compound & system & method & remark & result \\
\hline
pair of neutral Cu and Ga atoms in vacuum & lowest electronic state found, relative to the separate atoms & scalar-relativistic LDA & not checked against measurements & interaction potential at an internuclear distance of 1.2 Å 34.19 eV; interaction potential at an internuclear distance of 1.3 Å 20.28 eV; interaction potential at an internuclear distance of 1.4 Å 11.49 eV; interaction potential at an internuclear distance of 1.5 Å 5.942 eV; interaction potential at an internuclear distance of 1.6 Å 2.405 eV; interaction potential at an internuclear distance of 1.8 Å -1.274 eV \\
an isolated pair of neutral Fe and Cd atoms & lowest electronic state found, relative to the separate atoms & scalar-relativistic LDA & not checked against measurements & interaction potential at an internuclear distance of 0.3 Å 7964.2 eV; interaction potential at an internuclear distance of 0.35 Å 5353.7 eV; interaction potential at an internuclear distance of 0.4 Å 3726.0 eV; interaction potential at an internuclear distance of 0.45 Å 2681.1 eV; interaction potential at an internuclear distance of 0.5 Å 1970.6 eV; interaction potential at an internuclear distance of 0.6 Å 1044.2 eV \\
pair of neutral S and Sr atoms in vacuum & lowest electronic state found, relative to the separate atoms & scalar-relativistic ωB97M-V & not checked against measurements & interaction potential at an internuclear distance of 1.8 Å 2.730 eV; interaction potential at an internuclear distance of 2 Å -1.205 eV; interaction potential at an internuclear distance of 2.2 Å -2.928 eV \\
pair of neutral Mn and Rh atoms in vacuum & lowest electronic state found, relative to the separate atoms & scalar-relativistic Hartree-Fock & not checked against measurements & interaction potential at an internuclear distance of 0.25 Å 11420.1 eV; interaction potential at an internuclear distance of 0.3 Å 7370.1 eV; interaction potential at an internuclear distance of 0.35 Å 4946.0 eV; interaction potential at an internuclear distance of 0.4 Å 3447.7 eV; interaction potential at an internuclear distance of 0.45 Å 2466.7 eV; interaction potential at an internuclear distance of 0.5 Å 1813.1 eV \\
pair of neutral B and Fe atoms in vacuum & lowest electronic state found, relative to the separate atoms & scalar-relativistic MP2 & not checked against measurements; far from CCSD(T), as second order isn't enough & interaction potential at an internuclear distance of 1 Å 12.63 eV; interaction potential at an internuclear distance of 1.1 Å 5.871 eV; interaction potential at an internuclear distance of 1.3 Å -1.998 eV; interaction potential at an internuclear distance of 1.4 Å -3.938 eV \\
pair of neutral Nb and Ru atoms in vacuum & lowest electronic state found, relative to the separate atoms & scalar-relativistic Hartree-Fock & not checked against measurements & interaction potential at an internuclear distance of 1.3 Å 39.05 eV; interaction potential at an internuclear distance of 1.4 Å 23.06 eV; interaction potential at an internuclear distance of 1.5 Å 13.38 eV; interaction potential at an internuclear distance of 1.6 Å 7.896 eV; interaction potential at an internuclear distance of 1.8 Å 3.002 eV; interaction potential at an internuclear distance of 2 Å 1.208 eV \\
pair of neutral Sn and Bi atoms in vacuum & lowest electronic state found, relative to the separate atoms & scalar-relativistic PBE0 & not checked against measurements & interaction potential at an internuclear distance of 0.9 Å 576.9 eV; interaction potential at an internuclear distance of 1 Å 366.2 eV; interaction potential at an internuclear distance of 1.1 Å 233.7 eV \\
pair of neutral Na and Kr atoms in vacuum & lowest electronic state found, relative to the separate atoms & scalar-relativistic LDA & not checked against measurements & interaction potential at an internuclear distance of 1.8 Å 4.407 eV; interaction potential at an internuclear distance of 2 Å 2.058 eV; interaction potential at an internuclear distance of 2.2 Å 0.952 eV; interaction potential at an internuclear distance of 2.4 Å 0.435 eV; interaction potential at an internuclear distance of 2.6 Å 0.193 eV; interaction potential at an internuclear distance of 2.8 Å 0.076 eV \\
pair of neutral Ca and Ru atoms in vacuum & lowest electronic state found, relative to the separate atoms & scalar-relativistic Hartree-Fock & not checked against measurements & interaction potential at an internuclear distance of 0.6 Å 891.6 eV; interaction potential at an internuclear distance of 0.7 Å 531.2 eV; interaction potential at an internuclear distance of 0.8 Å 311.0 eV; interaction potential at an internuclear distance of 0.9 Å 186.4 eV; interaction potential at an internuclear distance of 1 Å 115.5 eV; interaction potential at an internuclear distance of 1.1 Å 73.63 eV \\
pair of neutral Ga and Ag atoms in vacuum & lowest electronic state found, relative to the separate atoms & scalar-relativistic ωB97M-V & not checked against measurements & interaction potential at an internuclear distance of 0.7 Å 666.9 eV; interaction potential at an internuclear distance of 0.8 Å 409.1 eV; interaction potential at an internuclear distance of 0.9 Å 258.2 eV; interaction potential at an internuclear distance of 1 Å 164.8 eV; interaction potential at an internuclear distance of 1.1 Å 104.0 eV; interaction potential at an internuclear distance of 1.2 Å 65.01 eV \\
pair of neutral Ar and I atoms in vacuum & lowest electronic state found, relative to the separate atoms & scalar-relativistic ωB97M-V & not checked against measurements & interaction potential at an internuclear distance of 0.6 Å 1000.7 eV; interaction potential at an internuclear distance of 0.7 Å 603.2 eV; interaction potential at an internuclear distance of 0.8 Å 386.9 eV; interaction potential at an internuclear distance of 0.9 Å 260.3 eV; interaction potential at an internuclear distance of 1 Å 179.7 eV; interaction potential at an internuclear distance of 1.1 Å 125.5 eV \\
an isolated pair of neutral Sc and Br atoms & lowest electronic state found, relative to the separate atoms & scalar-relativistic MP2 & not checked against measurements & interaction potential at an internuclear distance of 0.6 Å 730.7 eV; interaction potential at an internuclear distance of 0.7 Å 451.1 eV; interaction potential at an internuclear distance of 0.8 Å 291.3 eV; interaction potential at an internuclear distance of 0.9 Å 189.9 eV; interaction potential at an internuclear distance of 1 Å 124.2 eV; interaction potential at an internuclear distance of 1.2 Å 55.18 eV \\
pair of neutral Al and Tl atoms in vacuum & lowest electronic state found, relative to the separate atoms & scalar-relativistic MP2 & not checked against measurements; lacks spin-orbit coupling, which matters here & interaction potential at an internuclear distance of 1 Å 134.2 eV; interaction potential at an internuclear distance of 1.1 Å 85.91 eV; interaction potential at an internuclear distance of 1.2 Å 55.95 eV; interaction potential at an internuclear distance of 1.3 Å 36.96 eV; interaction potential at an internuclear distance of 1.4 Å 24.61 eV; interaction potential at an internuclear distance of 1.5 Å 16.39 eV \\
an isolated pair of neutral B and Ta atoms & lowest electronic state found, relative to the separate atoms & scalar-relativistic r2SCAN & not checked against measurements & interaction potential at an internuclear distance of 0.45 Å 780.4 eV; interaction potential at an internuclear distance of 0.5 Å 567.7 eV; interaction potential at an internuclear distance of 0.6 Å 318.1 eV \\
pair of neutral O and Bi atoms in vacuum & lowest electronic state found, relative to the separate atoms & scalar-relativistic r2SCAN & not checked against measurements; lacks spin-orbit coupling, which matters here & interaction potential at an internuclear distance of 1.5 Å 2.206 eV; interaction potential at an internuclear distance of 1.6 Å -0.892 eV; interaction potential at an internuclear distance of 1.8 Å -3.381 eV \\
pair of neutral P and Hg atoms in vacuum & lowest electronic state found, relative to the separate atoms & scalar-relativistic ωB97M-V & not checked against measurements & interaction potential at an internuclear distance of 2 Å 1.419 eV; interaction potential at an internuclear distance of 2.2 Å 0.572 eV; interaction potential at an internuclear distance of 2.4 Å 0.102 eV; interaction potential at an internuclear distance of 2.6 Å -0.042 eV \\
pair of neutral Xe and Hg atoms in vacuum & lowest electronic state found, relative to the separate atoms & scalar-relativistic Hartree-Fock & not checked against measurements & interaction potential at an internuclear distance of 2.6 Å 2.022 eV; interaction potential at an internuclear distance of 2.8 Å 1.245 eV; interaction potential at an internuclear distance of 3 Å 0.770 eV; interaction potential at an internuclear distance of 3.25 Å 0.421 eV; interaction potential at an internuclear distance of 3.5 Å 0.229 eV; interaction potential at an internuclear distance of 3.75 Å 0.123 eV \\
pair of neutral Re and Hg atoms in vacuum & lowest electronic state found, relative to the separate atoms & scalar-relativistic ωB97M-V & not checked against measurements; lacks spin-orbit coupling, which matters here & interaction potential at an internuclear distance of 2 Å 5.986 eV; interaction potential at an internuclear distance of 2.2 Å 2.618 eV; interaction potential at an internuclear distance of 2.4 Å 1.095 eV; interaction potential at an internuclear distance of 2.6 Å 0.413 eV; interaction potential at an internuclear distance of 2.8 Å 0.111 eV \\
an isolated pair of neutral Ir and Au atoms & lowest electronic state found, relative to the separate atoms & scalar-relativistic LDA & not checked against measurements & interaction potential at an internuclear distance of 1 Å 328.2 eV; interaction potential at an internuclear distance of 1.1 Å 202.8 eV \\
pair of neutral H and As atoms in vacuum & lowest electronic state found, relative to the separate atoms & scalar-relativistic r2SCAN & not checked against measurements & interaction potential at an internuclear distance of 1.2 Å -1.408 eV; interaction potential at an internuclear distance of 1.3 Å -2.342 eV \\
pair of neutral N and Ga atoms in vacuum & lowest electronic state found, relative to the separate atoms & scalar-relativistic CCSD(T) & not checked against measurements & interaction potential at an internuclear distance of 0.125 Å 10349.0 eV; interaction potential at an internuclear distance of 0.15 Å 7454.4 eV; interaction potential at an internuclear distance of 0.2 Å 4224.0 eV; interaction potential at an internuclear distance of 0.25 Å 2636.8 eV; interaction potential at an internuclear distance of 0.3 Å 1776.5 eV; interaction potential at an internuclear distance of 0.35 Å 1243.7 eV \\
an isolated pair of neutral K and Nb atoms & lowest electronic state found, relative to the separate atoms & scalar-relativistic Hartree-Fock & not checked against measurements & interaction potential at an internuclear distance of 2 Å 4.457 eV; interaction potential at an internuclear distance of 2.2 Å 2.660 eV; interaction potential at an internuclear distance of 2.4 Å 1.698 eV; interaction potential at an internuclear distance of 2.6 Å 1.096 eV \\
an isolated pair of neutral Ru and Re atoms & lowest electronic state found, relative to the separate atoms & scalar-relativistic CCSD(T) & not checked against measurements; lacks spin-orbit coupling, which matters here; less sure, as one determinant describes the pair poorly & interaction potential at an internuclear distance of 1.8 Å -0.511 eV \\
pair of neutral Y and Au atoms in vacuum & lowest electronic state found, relative to the separate atoms & scalar-relativistic CCSD(T) & not checked against measurements & interaction potential at an internuclear distance of 0.35 Å 10417.4 eV; interaction potential at an internuclear distance of 0.4 Å 7177.8 eV; interaction potential at an internuclear distance of 1 Å 251.8 eV; interaction potential at an internuclear distance of 1.1 Å 157.9 eV; interaction potential at an internuclear distance of 1.2 Å 100.4 eV; interaction potential at an internuclear distance of 1.3 Å 64.36 eV \\
pair of neutral Li and Os atoms in vacuum & lowest electronic state found, relative to the separate atoms & scalar-relativistic ωB97M-V & not checked against measurements & interaction potential at an internuclear distance of 0.4 Å 710.8 eV; interaction potential at an internuclear distance of 0.45 Å 508.7 eV; interaction potential at an internuclear distance of 0.5 Å 370.8 eV; interaction potential at an internuclear distance of 0.6 Å 207.3 eV \\
pair of neutral Al and Ar atoms in vacuum & lowest electronic state found, relative to the separate atoms & scalar-relativistic r2SCAN & not checked against measurements & interaction potential at an internuclear distance of 2.6 Å 0.302 eV; interaction potential at an internuclear distance of 2.8 Å 0.153 eV; interaction potential at an internuclear distance of 3 Å 0.068 eV; interaction potential at an internuclear distance of 3.25 Å 0.015 eV \\
pair of neutral Lu and Ir atoms in vacuum & lowest electronic state found, relative to the separate atoms & scalar-relativistic MP2 & not checked against measurements; lacks spin-orbit coupling, which matters here; far from CCSD(T), as second order isn't enough & interaction potential at an internuclear distance of 1.6 Å 5.137 eV; interaction potential at an internuclear distance of 1.8 Å -3.670 eV; interaction potential at an internuclear distance of 2 Å -6.235 eV \\
an isolated pair of neutral Cu and Rh atoms & lowest electronic state found, relative to the separate atoms & scalar-relativistic PBE0 & not checked against measurements & interaction potential at an internuclear distance of 1.3 Å 29.55 eV; interaction potential at an internuclear distance of 1.4 Å 17.98 eV; interaction potential at an internuclear distance of 1.5 Å 10.74 eV; interaction potential at an internuclear distance of 1.6 Å 6.175 eV; interaction potential at an internuclear distance of 1.8 Å 1.069 eV; interaction potential at an internuclear distance of 2 Å -1.043 eV \\
pair of neutral Cr and Hf atoms in vacuum & lowest electronic state found, relative to the separate atoms & scalar-relativistic PBE0 & not checked against measurements; lacks spin-orbit coupling, which matters here & interaction potential at an internuclear distance of 1 Å 120.3 eV; interaction potential at an internuclear distance of 1.1 Å 71.53 eV; interaction potential at an internuclear distance of 1.2 Å 42.45 eV; interaction potential at an internuclear distance of 1.3 Å 24.89 eV; interaction potential at an internuclear distance of 1.4 Å 14.46 eV; interaction potential at an internuclear distance of 1.5 Å 7.928 eV \\
pair of neutral Na and Sn atoms in vacuum & lowest electronic state found, relative to the separate atoms & scalar-relativistic r2SCAN & not checked against measurements & interaction potential at an internuclear distance of 1.2 Å 40.18 eV; interaction potential at an internuclear distance of 1.3 Å 26.64 eV; interaction potential at an internuclear distance of 1.4 Å 18.05 eV; interaction potential at an internuclear distance of 1.5 Å 12.42 eV; interaction potential at an internuclear distance of 1.6 Å 8.597 eV; interaction potential at an internuclear distance of 1.8 Å 3.946 eV \\
pair of neutral Cd and In atoms in vacuum & lowest electronic state found, relative to the separate atoms & scalar-relativistic LDA & not checked against measurements & interaction potential at an internuclear distance of 0.35 Å 8926.8 eV; interaction potential at an internuclear distance of 0.4 Å 6166.3 eV; interaction potential at an internuclear distance of 0.45 Å 4462.8 eV; interaction potential at an internuclear distance of 0.5 Å 3326.2 eV; interaction potential at an internuclear distance of 0.6 Å 1892.4 eV; interaction potential at an internuclear distance of 0.7 Å 1085.7 eV \\
pair of neutral Re and Au atoms in vacuum & lowest electronic state found, relative to the separate atoms & scalar-relativistic r2SCAN & not checked against measurements & interaction potential at an internuclear distance of 1 Å 318.3 eV \\